Within r2SCAN+rVV10//rev-vdW-DF2, the reaction TiCpCl* → TiCl* + (Cp)* on N/Ti-terminated TiN(100) (remark: the same calculation in rev-vdW-DF2 missed its lab check) is found to have an activation barrier relative to the adsorbed reactant of 2.25 eV.

the elementary step *WF → *W + *F on the Si-terminated tetragonal WSi2(112) surface was studied in r2SCAN+rVV10//rev-vdW-DF2 (remark: the same calculation in rev-vdW-DF2 missed its lab check), where its activation barrier relative to the adsorbed reactant equals 1.09 eV.

the elementary step CH3NHCH2* + * → CH3NHCH* + H* on W(110) was studied in optB88-vdW//rev-vdW-DF2 (remark: the same calculation in rev-vdW-DF2 missed its lab check), where its activation barrier relative to the adsorbed reactant equals 0.59 eV.

Within optB88-vdW//rev-vdW-DF2, the reaction CH3CCH* → CH3CC* + H* on Mo(321) (remark: the same calculation in rev-vdW-DF2 missed its lab check) is found to have an activation barrier relative to the adsorbed reactant of 0.74 eV and a saddle-point energy with respect to the gaseous reactant of -2.85 eV.

the reaction CHCHCH* → C2H2* + CH* on Al-terminated θ-CuAl2(001) was studied in RPBE//rev-vdW-DF2 (remark: a much lower path may exist), where its activation barrier relative to the adsorbed reactant equals 1.75 eV.

the reaction AlH(N(CH3)2)2* → AlH(N(CH3)2)* + N(CH3)2* on Al-terminated RuAl(100) was studied in optB88-vdW//rev-vdW-DF2 (remark: the same calculation in rev-vdW-DF2 missed its lab check), where its activation barrier relative to the adsorbed reactant equals 1.26 eV and its saddle-point energy with respect to the gaseous reactant equals -2.08 eV.

the reaction CH3CNCH2* → CH2CNCH2* + H* on Ni/Si-terminated NiSi(111) was studied in r2SCAN+rVV10//rev-vdW-DF2 (remark: the same calculation in rev-vdW-DF2 missed its lab check), where its activation barrier relative to the adsorbed reactant equals 0.95 eV.

the reaction RuCp2* → Ru(cyclo[CCHCHCHCH])(Cp)* + H* on Ru(0001) precovered with 1.9 (Cp) per nm² (surface cell area 1.59 nm²) was studied in RPBE//rev-vdW-DF2 (remark: the reactant is unbound in this method, so this means little), where its activation barrier relative to the adsorbed reactant equals 0.89 eV.

Within r2SCAN+rVV10//rev-vdW-DF2, conversion of adsorbed cyclic CCCHCHCHCH into adsorbed CCHCHCHCHC on Mo3Si(110) with Si termination (remark: the same calculation in rev-vdW-DF2 missed its lab check) is found to have an activation barrier relative to the adsorbed reactant of 1.59 eV.

SiHF2* → SiF2* + H* on Co/Si-terminated CoSi2(110) was studied in RPBE//rev-vdW-DF2, where its activation barrier relative to the adsorbed reactant equals 0.12 eV.

Within optB88-vdW//rev-vdW-DF2, the surface reaction PtCl2(CO)(a) → PtCl2(a) + CO(a) over Si-terminated PtSi(011) (axes b < a < c) (remark: the same calculation in rev-vdW-DF2 missed its lab check) is found to have an activation barrier relative to the adsorbed reactant of 1.18 eV.

Within RPBE//rev-vdW-DF2, PO* → O* + P* on Si-terminated TiSi2(111) in the C54 structure is found to have an activation barrier relative to the adsorbed reactant of 0.17 eV.

SiHF3* → SiF3* + H* on Co/Si-terminated CoSi(100) was studied in optB88-vdW//rev-vdW-DF2 (remark: the same calculation in rev-vdW-DF2 missed its lab check), where its activation barrier relative to the adsorbed reactant equals 0.21 eV and its saddle-point energy with respect to the gaseous reactant equals -0.94 eV.

the reaction AlF* → Al* + F* on Ir(111) was studied in rev-vdW-DF2 (remark: this method missed its lab check), where its activation barrier relative to the adsorbed reactant equals 2.52 eV and its saddle-point energy with respect to the gaseous reactant equals -0.88 eV.

the reaction Al(N(CH3)2)2F* → Al(N(CH3)2)F* + N(CH3)2* on Al-terminated Al3Ti(110) was studied in rev-vdW-DF2 (remark: this method missed its lab check), where its activation barrier relative to the adsorbed reactant equals 0.90 eV and its saddle-point energy with respect to the gaseous reactant equals -1.94 eV.

Within optB88-vdW//rev-vdW-DF2, the SiCl2N(CH3)2* → N(CH3)2* + SiCl2* reaction on nickel-terminated δ-Ni2Si(100) (axes b < a < c) (remark: the same calculation in rev-vdW-DF2 missed its lab check) is found to have an activation barrier relative to the adsorbed reactant of 1.30 eV.

the reaction Al(Me-amd)Cl* → AlCl* + Me-amd* on Al/Co-terminated CoAl(110) (Me-amd: N,N'-dimethylacetamidinate) was studied in r2SCAN+rVV10//rev-vdW-DF2 (remark: the same calculation in rev-vdW-DF2 missed its lab check; the slab's lower magnetic state isn't used), where its activation barrier relative to the adsorbed reactant equals 0.19 eV.

the elementary step CH3N(CH2)CH2CN(CH3)CH3* + * → CH3N(CH)CH2CN(CH3)CH3* + H* on Ni(111) was studied in rev-vdW-DF2 (remark: this method missed its lab check), where its activation barrier relative to the adsorbed reactant equals 0.62 eV.

Within optB88-vdW//rev-vdW-DF2, SiF2I2(ads) → SiFI2(ads) + F(ads) on Si-terminated NbSi2(10-12) (remark: the same calculation in rev-vdW-DF2 missed its lab check; a lower path, on which other bonds change too, may exist; DFT didn't follow the whole path) is found to have an activation barrier relative to the adsorbed reactant of 0.64 eV and a saddle-point energy with respect to the gaseous reactant of 0.04 eV.

Within r2SCAN+rVV10//rev-vdW-DF2, AlH2F* → AlH2* + F* on Al/Ir-terminated IrAl(110) (remark: the same calculation in rev-vdW-DF2 missed its lab check; a bond is so stretched that an adsorbate may be little more than its pieces; the saddle has no imaginary mode on a rigid slab) is found to have an activation barrier relative to the adsorbed reactant of 1.67 eV.

Within r2SCAN+rVV10//rev-vdW-DF2, the reaction CH2CN* → CH2* + CN* on Si-terminated TaSi2(10-12) (remark: the same calculation in rev-vdW-DF2 missed its lab check; the surface itself rearranges) is found to have an activation barrier relative to the adsorbed reactant of 0.33 eV.

the reaction AlH2(N(CH3)3)* → AlH2* + N(CH3)3* on Al-terminated γ-TiAl(110) was studied in optB88-vdW//rev-vdW-DF2 (remark: the same calculation in rev-vdW-DF2 missed its lab check), where its activation barrier relative to the adsorbed reactant equals 0.54 eV.

the elementary step CHC(CF3)O* + * → CC(CF3)O* + H* on Rh(111) was studied in RPBE//rev-vdW-DF2, where its activation barrier relative to the adsorbed reactant equals 0.57 eV.

O loss from MoO2Cl* to give MoOCl* and O* on the Si-terminated (10-11) facet of hexagonal-phase MoSi2 was studied in RPBE//rev-vdW-DF2 (remark: only an estimate, as no saddle converged), where its activation barrier relative to the adsorbed reactant equals 0.67 eV.